Simulation summary

formula & space group & system & method & remark & result \\
\hline
bare RuAl(110) & - & Cl atom (in Cl3Nb; bonded to Nb, and to Ru of the surface) of reacted NbCl5 (split into Cl3Nb (on Al and Ru) and 2 × Cl (on Al and Ru)), coverage 1.00 per nm² & PBEsol ΔSCF on r2SCAN+rVV10 geometries & not checked against measurements; other products may be lower & ΔE$_B$(Cl 2p3/2) + Φ(adsorbate-free surface), relative to the average over 5 Cl bonded to Nb in gaseous NbCl$_5$ -2.19 eV \\
O-vacancy defect near the interface of an amorphous La$_2$O$_3$ film on amorphous SiO$_2$ & - & 4-coordinated site (all La) in amorphous La$_2$O$_3$, 3.1 Å away from interface 1 & HSE & one site in one model; a charge may be bound only by the small cell; this method missed its lab check & isotropic 139La hyperfine parameter at the most spin-polarized atom in charge state -1 449.8 MHz \\
adsorbate-free θ-phase TaN(0001) with Ta as the top layer & - & ordered monolayer of the carboxylic acid C19H38O2 (R-COOH → RCOO* + ½ H2, R = octadecyl) & BEEF-vdW on rev-vdW-DF2 geometries & this kind of calculation missed its lab check; at one density or more, a carboxylate has bent over, and binds through its carbon too; at one density or more, a packing with broken molecules is lower, so the layer may not last & packing density with the lowest energy per molecule among 3.84, 4.48 and 5.38 3.84 molecules/nm² \\
unsupported 6-cation-layer Hf$_{0.5}$Zr$_{0.5}$O$_2$ ($\bar{1}$11) slab cleaved from the monoclinic P21/c phase & - & Hf and Zr in alternate planes, bare, doped with 2 N for O and 1 O vacancy per 44 Å² cell, dopants in the middle layers & r2SCAN+rVV10 & not checked against measurements & mean change on doping in the bond vectors of cation layer 1, counted from the surface, mean of both faces 0.05 Å; mean change on doping in the bond vectors of cation layer 2, counted from the surface, mean of both faces 0.09 Å; mean change on doping in the bond vectors of cation layer 3, counted from the surface, mean of both faces 0.23 Å \\
adsorbate-free wurtzite-structure ZnO(10$\bar{1}$0) & - & ordered monolayer of the phosphonic acid C12H27O3P (R-PO(OH)2 → RPO3H* + H*, R = dodecyl, H* on a surface anion) & BEEF-vdW on rev-vdW-DF2 geometries & this kind of calculation missed its lab check; at one density or more, a proton has passed between the heads, so the equation gives their average form & packing density with the lowest energy per molecule among 2.39, 2.98 and 3.98 2.98 molecules/nm² \\
titanium disilicide & Fddd, no. 70 & freestanding (111) thin film (t = 0.87 nm), cell setting a shortest and c longest, 14 layers thick, Si termination top and bottom with the cut 0.28 Å above the next Si layer, ordered adsorbed N at 4.4 nm⁻² on the top side only, 300 K, current flowing along [10$\bar{1}$] & r²SCAN & not checked against measurements & width-normalized ballistic conductance at ΔE$_F$ = -0.2 eV 4.44 G₀/nm; width-normalized ballistic conductance at ΔE$_F$ = -0.1 eV 4.16 G₀/nm; width-normalized ballistic conductance at ΔE$_F$ = +0.1 eV 3.73 G₀/nm; width-normalized ballistic conductance at ΔE$_F$ = +0.2 eV 3.93 G₀/nm \\
baddeleyite-type hafnium oxide & - & Ta$_{Hf}$–Sc$_{Hf}$, in the q = 0 charge state & r²SCAN & - & Bader charge of one Hf atom 4.4 Å from the defect center 2.65 e \\
bare (0001)-oriented titanium surface & - & surface Ti atom (bonded to 9 Ti, and to O of the adsorbate; 0.1 Å above the adsorbate-free surface's top heavy atom; one of 2 alike) beside reacted MeOH (split into CH3O (on Ti) and H (on Ti)), coverage 0.84 × 10¹⁴ cm⁻² & r2SCAN ΔSCF on r2SCAN+rVV10 geometries & its lab check passed, but had no case like this; other products may be lower & Ti 2p3/2 BE (vs. E$_F$, one-point calibration to experiment) 453.79 eV; Ti 2p3/2 BE shift from the substrate signal 0.06 eV; initial-state part of BE(Ti 2p3/2) − BE(substrate Ti 2p3/2) 0.24 eV; ΔBE_final(Ti 2p3/2) vs. substrate peak -0.18 eV \\
amorphous indium gallium zinc oxide (In:Ga:Zn = 2:3:1 in atomic ratio) with interstitial chlorine & - & mean of the values at the individual sites & HISS + transition-state theory with r2SCAN prefactors & a learned potential made the glass; not checked against measurements; a lower hop is often missed; one hop doesn't show how mobile it is & log10 of the lowest-barrier hop rate per second, charge -1, Cl moving to another site, at 100 °C -2.5; log10 of the lowest-barrier hop rate per second, charge -1, Cl moving to another site, at 250 °C 1.9; log10 of the lowest-barrier hop rate per second, charge -1, Cl moving to another site, at 400 °C 4.3 \\
ordered AlSb$_{0.75}$As$_{0.25}$ & P$\bar{4}$3m, no. 215 & Mg$_{i}$, alloy with ordered site occupancies & r2SCAN+rVV10 with HSE06 band edges & a lower state may be missing; the guest may have taken a host atom's site & ZPL (h⁺ capture at q = 0) 0.94 eV; reorganisation energy λ for hole capture by a centre of charge 0 0.31 eV; photoluminescence linewidth at 300 K for recombination of a valence-band hole with the defect in charge state 0 0.30 eV \\
interstitially incorporated Ca in amorphous La$_2$Si$_2$O$_7$ & - & Fermi level at the middle of the band gap & DD-PBE0 on r2SCAN geometries & not checked against measurements; a learned potential made the glass & equilibrium charge state 2 e \\
InGaZnO$_4$ (amorphous, low density, 5.24 g/cm³) & - & H atom (neighbours Ga at 1.67 Å (which has 3 O), Ga at 1.90 Å (2 O); nearest O at 2.66 and 2.75 Å) at an O vacancy holding one H (charge 0; as H on metal; the missing O was bonded to 2 Ga and 1 Zn; nearest metals Ga at 2.1 Å, Ga at 2.5 Å, Zn at 2.7 Å, Ga at 3.4 Å and In at 3.4 Å) & r²SCAN & not checked against measurements; a learned potential made the glass; this form is never the stable one in HSE06 & A$_{iso}$(¹H) 50.5 MHz; ¹H A-tensor principal value (smallest by absolute value) 43.0 MHz; principal ¹H hyperfine coupling constant of intermediate magnitude 44.2 MHz; strongest principal hyperfine coupling to the hydrogen-1 nucleus 64.4 MHz \\